Computed values

* Al(C2H5)(EtCp) adsorbed on Al/Ru-terminated RuAl(110): rev-vdW-DF2 (remark: an adsorbate's ring lies on the surface, and has nearly left its metal; some starts fell apart, so it may be short-lived) shortest interfacial Al–Ru bond, adsorbate Al to surface Ru 2.51 Å, shortest bond between an Al atom of the adsorbate and an Al atom of the surface 2.61 Å, shortest interfacial C–Ru bond, adsorbate C to surface Ru 2.23 Å, shortest interfacial C–Al bond, adsorbate C to surface Al 2.25 Å, longest intra-adsorbate Al-C bond length 2.24 Å, maximum C–C bond distance in the adsorbate 1.54 Å
* AlH3(N(CH3)3) adsorbed on Ru(0001) precovered with 2.5 acac per nm², 1.59 nm² cell, acac: acetylacetonate: rev-vdW-DF2 shortest interfacial Al–Ru bond, adsorbate Al to surface Ru 2.42 Å, shortest interfacial H–Ru bond, adsorbate H to surface Ru 1.70 Å, d(Al–N) in the adsorbate 2.04 Å, d(C–N) in the adsorbate 1.49 Å, longest intra-adsorbate Al-H bond length 1.81 Å